First-principles data

Ca2ScBiO6 (Fm-3m) / AK13 (remark: doubtful) / hole eff. mass (directional harmonic avg.): 1.419 m_e
Ti2FeAuCo2Al2 (P-4m2) / MS-B86bl (remark: not the ground state; doubtful) / total magnetic moment per atom: 0.16 μ_B/atom
BaCu4Se3 (Cmcm, No. 63), +3% biaxial strain in (100), no Poisson relaxation / DFT (r2SCAN) / mean in-plane stress σ∥ (positive = tensile): 2.549 GPa
C22H12S2 (P21, No. 4), under 2 GPa / SCC-DFTB+LJ (tight binding) / hole eff. mass (directional harmonic avg.): 4.309 m_e
F2ILa (R-3m, No. 166), +3% biaxial strain parallel to (0001) / PBEsol+D3 / calculated direct gap Eg,dir: 2.997 eV
Ta4V3 (P6/mmm) / RPA@r²SCAN / enthalpy of formation: -0.02 eV per atom
Ag3Pt (Pm-3m, No. 221) / PET-OMat-S (machine-learned potential) / enthalpy of formation: -0.01 eV per atom
C46H44N6O2 (P-1) / TASK / calculated direct gap Eg,dir: 1.029 eV
VTiTaGe3 (Imm2) / DFT (PBEsol) / cell volume per atom: 16.6 Å³/atom
Bi3In2Sb (P-6m2, No. 187) / SCAN (remark: doubtful: the k-mesh, or the interpolation on it, may be too coarse) / density of states N(E) averaged over approximately EF ± 0.2 eV: 0.537 states/eV per atom
S (P3221), at 1 GPa / r²SCAN0 / calculated bandgap energy: 4.05 eV [observed: S (Fddd) at ambient pressure: band gap = 2.5 eV]
MgO8Sb4 (P-1, No. 2) / r²SCAN+D3(BJ) / electron effective mass: 1.07 m_e